Computed values

Within r2SCAN with independent particles and HSE06's gap, GaAsHBr [P3m1] is found to have a difference in optical absorption threshold between polarizations of 2.05 eV, an IPA optical dielectric constant of 5.59, a maximum theoretical power conversion efficiency (PCE) of a solar absorber layer 500 nm thick of 21.1 % and an optical absorption coefficient α at 589 nm of 2.33 per μm.
Na2SeO4 [Fddd] was studied in r2SCAN+rVV10, where its heat of formation equals -1.53 eV atom⁻¹. Measurements on it find a formation enthalpy of -258 kcal/mol (298 K).
Within r2SCAN+rVV10, XeF2 [I4/mmm] is found to have an average volume per atom of 20.2 Å^3/atom.
CrB-type manganese monoboride was studied in r2SCAN, where its compression modulus equals 252 GPa.
Within r2SCAN, a (1 1 1)-oriented surface of L12 Cu3Zn is found to have a surface energy σ of 1.42 J/m^2.
Within HSE06, ScAl7N8 [Cm] is found to have a heat of formation of -1.50 eV atom⁻¹.
Within r2SCAN, hexagonal Pd2Ge is found to have an avg. imaginary dielectric constant from band-to-band transitions (800–2500 nm) of 20.2, an average C_abs/V of a small sphere in water (λ = 700–1350 nm) of 5.9 μm² per μm³ and an average C_abs/V of a small sphere in water (λ = 400–700 nm) of 15.0 μm² per μm³.
MgWMoN4 [P2/m] (temperature: 300, mass of: W, mass: 96.0) was studied in Boltzmann equation in r2SCAN, with W's mass set to 96, where its κ_l,avg (300 K, BTE, r2SCAN, mass of one element modified) equals 74.75 W/m-K, its maximum directional κ_L at room temperature from the r2SCAN phonon Boltzmann transport equation with one element's mass modified equals 97.35 W/m-K, its κ_lat along the lowest-conductivity axis (T = 300 K, BTE, r²SCAN, mass of one atomic species changed) equals 37.64 W/m-K, its ratio of maximum to minimum directional lattice thermal conductivity at room temperature from the Boltzmann transport equation with r2SCAN and an altered atomic mass for one element equals 2.59, its mean phonon thermal conductivity of the isotopically pure crystal at room temperature from the Boltzmann transport equation in r2SCAN, with the mass of one element altered equals 87.39 W/m-K and its mean phonon Γ/ω at room temperature (r2SCAN BTE, atomic mass of one species altered) equals 0.37 %.
Within spin-polarised G₀W₀@r2SCAN (with r2SCAN+U's spin-orbit coupling added), FeAl(BO3)2 [R-3] (start: r²SCAN) is found to have a r2SCAN+G0W0 band gap with SOC of 4.06 eV, an exchange splitting of the conduction band edge from G0W0 on top of r2SCAN including spin-orbit coupling of 0.00 eV and an energy of the lowest unoccupied d level above the conduction band minimum (G0W0 on r2SCAN, with SOC) of 0.00 eV.
Ag2CoSnS4 [I-4] was studied in r2SCAN+rVV10, where its modulus of rigidity (G) equals 16 GPa and its elastic modulus (E) equals 44 GPa.
HfTaW3Re [R3m] was studied in r2SCAN, intrinsic part, bands filled at 300 K, where its SHC for spin along the spin-current direction (r2SCAN) equals 197 ħ/e S/cm and its r2SCAN SHC equals -1006 ħ/e S/cm.
A (1 1 -2)-oriented surface of CuCdBS3 [Cc] was studied in r2SCAN+rVV10 (remark: may be polar), where its surface energy σ equals 0.61 J/m^2.
Hf3V [P63/mmc] was studied in PBEsol, where its largest site-resolved magnetic moment equals 1.20 Bohr magnetons, its net magnetization equals 0.18 T, its modulus of the electron spin polarization P(E_F) equals 23 % and its magnetic energy difference ΔE = E_other − E_FM (lowest-energy other order) equals 15 meV per magnetic atom.
Within r2SCAN, Ag2ZrV5Te8 [P-1] is found to have a compression modulus of 45 GPa.
Th3Ge2 [P4/mbm] was studied in r2SCAN, from the Fermi surface, where its average Drude plasma frequency equals 3.06 eV.
Within r2SCAN, OsIr2ZnGa2Ge2 [P-4n2] is found to have an average volume per atom of 15.1 Å^3/atom.